DFT results

With r²SCAN, we obtain for ZnRhHf in Cmcm, #63 a states at Fermi level with spin-orbit coupling of 0.43 per eV per atom and a cohesive energy with spin-orbit coupling of 4.99 eV/atom.